With PBE0-D3(BJ)//ωB97X-D3(BJ), we obtain for gaseous TiCp(OMe)2 (name: (cyclopentadienyl)dimethoxotitanium) (remark: not checked against measurements; a ground state's spin is unsure; more diffuse functions might bind the anion more; the ion is at best metastable) an adiabatic EA of -0.17 eV and a first VDE of the corresponding monoanion of -0.05 eV. With HISS, we obtain for interstitial N2 in an amorphous In–Ga–Zn oxide with atomic ratio In:Ga:Zn = 2:1:1 (at a site beside a void where it rests at charge 0 as an N2 molecule, with N bonded to no metal, and N bonded to no metal, Fermi level at the conduction band minimum, against N2 gas) (remark: a learned potential made the glass; not checked against measurements; without dispersion; one site in one model) an energy required to form the defect in charge state 0 of 0.12 eV. With HSE06 (relaxed in HSE06), we obtain for O-site vacancy in 1:2 In:Zn amorphous oxide (cation atomic ratio) (156-atom sample no. 3, Fermi level at the conduction band minimum, against ½O2) (remark: a learned potential made the glass; not checked against measurements) a formation energy of the energetically most favourable site, charge +2 of 1.39 eV and a formation energy of the energetically most favourable site, charge 0 of 1.96 eV. With HSE, we obtain for Ge on Se's site in zinc-blende ZnSe (F-43m) a nearest-neighbour Ge–Zn distance, charge state +2 of 2.44 Å, a distance of the Ge atom from the lattice site, charge +2 of 1.60 Å, a nearest-neighbour Ge–Zn distance, charge state +1 of 2.42 Å, a distance of the Ge atom from the lattice site, charge +1 of 0.46 Å, a nearest-neighbour Ge–Zn distance, charge state 0 of 2.40 Å and a distance of the Ge atom from the lattice site, charge 0 of 0.09 Å. With ωB97M-V without VV10//ωB97X-D3(BJ), we obtain for gaseous SnH(OMe) (name: hydrido(methoxo)tin) a magnitude of the dipole moment of 1.00 D. With transition-state theory on r2SCAN+rVV10, we obtain for the reaction [C2H5O]* + HfCl4 → Cl* + [C2H5O]HfCl3 at a full inhibitor layer of ethanol (bound by EtOH + OH* → C2H5O* + H2O; 5.6 per nm²), less one molecule per cell, on Cu2O(100) with bridging OH at an areal density of 5.6/nm², standing in for copper's native oxide (1.43 nm² cell, gas at 10 Pa) (remark: not checked against measurements; from a constrained structure, not a true saddle; in the adsorbed product the ligand only bridges to the surface; other bonds change too; with estimated vibrations) a log10(net TOF / s⁻¹) at 150 °C, without competing reactions of 2.5, a log10(net TOF / s⁻¹) at 250 °C, without competing reactions of 1.9 and a log10(net TOF / s⁻¹) at 350 °C, without competing reactions of 1.6. Calculations on the aqueous GeH(GeH3)(OH)-H + OH⁻ reaction (Ge–H scission in a cluster model of Ge) (3 further explicit waters, etchant at 1 mol/L, associative path) with PBE0-D3(BJ)/SMD//B3LYP-D4 (remark: this method missed its lab check; ωB97M-V's barriers for Ge and SiGe are far above those from measured etch rates) yield a maximum Gibbs energy rise from the reactants or any minimum to a later transition state at 25 °C of 109.7 kJ/mol and a log10(k_Eyring/s⁻¹) per bond at 25 °C with 1 mol/L etchant of -6.4. Calculations on one Kr atom in amorphous SiBCN with 8 at.% H (Si28B24N54C8H10 model) (at one cell's bottleneck, in a ring of 5 Si, 4 B, 1 C and 8 N atoms, centred 1.68 Å from the nearest atom of the undisturbed glass, closest contact Kr to H 1.94 Å, at the transition state) with r2SCAN+rVV10 (remark: the glass is a bond-switching model) yield a Bader topological charge of Kr of 0.02 e, a Δr_max of the host atoms of 0.27 Å and a deformation energy of the glass of 0.32 eV. With ωB97M-V//ωB97X-D3(BJ), we obtain for the gas-phase reaction Si(CH3)2(N(CH3)2)2 + B(OH)(OSiH3)2 → Si(CH3)2(N(CH3)2)(OB(OSiH3)2) + HN(CH3)2 (second reactant: a molecular model of boron's hydroxyl; surface modeled: silica) an Eckart κ(T) for the highest transition state at T = 100 °C of 1, an Eckart κ(T) for the highest transition state at T = 200 °C of 1, an Eckart κ(T) for the highest transition state at T = 300 °C of 1 and an Eckart κ(T) for the highest transition state at T = 400 °C of 1. With RPBE on r2SCAN geometries, we obtain for vacancy-mediated W diffusion in Ti2N (P42/mnm) (on Ti's site, paired with a vacancy of Ti) (remark: not checked against measurements; activation energies built on it missed their lab check) a 3D migration barrier of 3.44 eV and an energy of the highest solute–vacancy exchange transition state above the lowest-energy solute–vacancy pair of 3.44 eV. With optB88-vdW//rev-vdW-DF2, we obtain for Al(dmap) adsorbed on Al/Ni-terminated NiAl(110) (dmap: 1-dimethylamino-2-propoxide) (remark: the same calculation in rev-vdW-DF2 missed its lab check) an E_form (ref. Al(s), CH4(g), H2O(g), NH3(g), H2(g)) of 1.70 eV. Calculations on the reaction Si-O + H2 → Si-H + H-O of one molecule with one Si-O bond in amorphous Si2N2O (at one 1.68 Å bond picked for a low product, with the attacked Si bonded to 3 O and 1 N, and the leaving O to 2 Si at an angle of 89° to the bond, with the molecule beside it, before it reacts) with r2SCAN+rVV10 (remark: a learned potential made the glass) yield a net Bader charge of the silicon atom under attack of 3.19 e, a Bader effective charge of the departing O atom of -1.63 e, a net atomic charge of the molecule's attacking H from Bader analysis of 0.02 e and a q_Bader(transferred H) of -0.03 e.